dissociation of adsorbed SiH3OCH3 into adsorbed SiH2OCH3 and adsorbed H on the Si-terminated (021) surface of ZrSi2 (c < a < b setting) by optB88-vdW//rev-vdW-DF2 (remark: not checked against measurements) → ΔE_rxn (species adsorbed separately) -1.16 eV
4H-SiC(0001) that is otherwise covered with H, reaction SiCl4(g) → SiCl3* + Cl* (dissociative adsorption) at two neighbouring top atoms (bare Si and bare Si), 0.98 nm² supercell by ωB97M-V//r2SCAN+rVV10 (remark: not checked against measurements; its electronic state is in doubt) → energy of the product relative to the separated reactants -3.23 eV
hydroxylated α-cristobalite SiO2(101) with 4.9 single silanols per nm², reaction O-Mg(C5H5)* + O3 → O-Mg(C5H5O3)* (oxidant's insertion; following O-H* + MgCp2 → O-Mg(C5H5)* + CpH; the grafted Mg is bonded to one O and one OH of the surface), 1.63 nm² supercell by HSE06-D3(BJ)//r2SCAN+rVV10 (remark: not checked against measurements; other bonds change too) → energy of the product relative to the separated reactants -2.94 eV
otherwise Cl-terminated Si(001)-(2×1), reaction SnCl2(g) → SnCl2* (addition to dangling bonds; the Sn atom bridges the two sites) at the two atoms of one dimer (bare Ge and bare Ge), cell area 2.36 nm² by RPBE//r2SCAN+rVV10 (remark: not checked against measurements) → energy of reaction from isolated reactants to product 0.07 eV
the reaction CH3C(O)2CHC(CH2)O* + O* → CH3C(O)2CHC(CH)O* + OH* on Ir(100) by rev-vdW-DF2 (remark: not checked against measurements) → ΔE_rxn (species adsorbed separately) -0.04 eV
the reaction CH3NCH2* → CH3NCH* + H* on Al-terminated D023-ZrAl3(110) by RPBE//rev-vdW-DF2 (remark: not checked against measurements) → ΔE_rxn (species adsorbed separately) -0.42 eV
amorphous SiOCN with 11 at.% H (Si40O40N18C10H14 model), reaction Si-C + HCl → Si-Cl + H-C of one molecule with one Si-C bond, at one 1.98 Å bond picked for a low product, with the attacked Si bonded to 2 O, 1 N and 1 C, and the leaving C to 2 H and 2 Si at angles of 97°, 109° and 140° to the bond by PBE0-D3(BJ) on r2SCAN+rVV10 geometries (remark: the same calculation in r2SCAN+rVV10 missed its lab check on reaction energies; the glass is a bond-switching model) → ΔrE relative to the infinitely separated molecule and glass, negative if exoergic -2.92 eV
the reaction Rh(cyclo[CCHCHCHCH])(CO)2* → Rh(CO)2* + cyclo[CCHCHCHCH]* on Rh(100) by rev-vdW-DF2 (remark: this method puts whole depositions too far uphill; an adsorbate's ring lies on the surface, and has nearly left its metal) → ΔE_rxn (species adsorbed separately) 0.59 eV